{"formula": "SnGeSi6", "sg": "Pmm2", "case": "+1.5% shear strain between [010] and [001]", "xc": "LDA", "energy relative to the unstrained cell [meV/atom]": 1.022, "shear stress [GPa]": 1.027}
{"formula": "cubic TiS2", "case": "under biaxial strain of -2.25% in the (110) plane, other dimensions fixed", "xc": "HSE06", "energy relative to the unstrained cell [meV/atom]": 9.714, "mean in-plane stress, positive in tension [GPa]": -3.083}
{"formula": "trigonal AlBP2", "sg": "P3m1, no. 156", "case": "uniaxial [11-20] strain of +1%", "xc": "PBEsol+D3(BJ)", "energy relative to the unstrained cell [meV/atom]": 0.837, "uniaxial stress, positive in tension [GPa]": 1.844}
{"formula": "wurtzite GaAs", "sg": "P63mc", "case": "+3% biaxial strain in the (11-20) plane", "xc": "LDA", "energy relative to the unstrained cell [meV/atom]": 19.03, "mean in-plane stress, positive in tension [GPa]": 4.369}
{"formula": "SiGe", "sg": "P-3m1", "case": "-1.5% biaxial strain in the (0001) plane", "xc": "WC", "energy relative to the unstrained cell [meV/atom]": 6.307, "mean in-plane stress, positive in tension [GPa]": -3.205}
{"formula": "Ge2Si", "sg": "P3m1", "case": "-0.75% biaxial strain in the (0001) plane", "xc": "GFN1-xTB (tight binding)", "energy relative to the unstrained cell [meV/atom]": 1.281, "mean in-plane stress, positive in tension [GPa]": -1.174}
{"formula": "tetragonal SiC", "sg": "P42/mnm, no. 136", "case": "uniaxial [100] strain of -2%", "xc": "vdW-DF3-opt1", "energy relative to the unstrained cell [meV/atom]": 4.282, "uniaxial stress, positive in tension [GPa]": -6.072}
{"formula": "w-BN", "sg": "P63mc", "case": "+2.4% uniaxial strain along [1-100]", "xc": "BLYP", "energy relative to the unstrained cell [meV/atom]": 9.466, "uniaxial stress, positive in tension [GPa]": 19.66}
{"formula": "LiGaSSe", "sg": "I212121", "case": "-1% biaxial strain in the (010) plane", "xc": "r2SCAN", "energy relative to the unstrained cell [meV/atom]": 0.929, "mean in-plane stress, positive in tension [GPa]": -0.700}
{"formula": "tetragonal Mg4CdS4Se", "sg": "I-4m2, no. 119", "case": "(110)-plane biaxial strain: -3%", "xc": "r2SCAN", "energy relative to the unstrained cell [meV/atom]": 7.681, "mean in-plane stress, positive in tension [GPa]": -1.783}
{"formula": "PtS2", "sg": "P63mc", "case": "+0.8% biaxial strain in the (0001) plane", "xc": "r2SCAN+D3(BJ)", "energy relative to the unstrained cell [meV/atom]": 1.702, "mean in-plane stress, positive in tension [GPa]": 1.805}
{"formula": "Mg2Cd3S5", "sg": "Imm2", "case": "-1% biaxial strain in the (100) plane", "xc": "r2SCAN+D3(BJ)-ATM", "energy relative to the unstrained cell [meV/atom]": 1.366, "mean in-plane stress, positive in tension [GPa]": -0.907}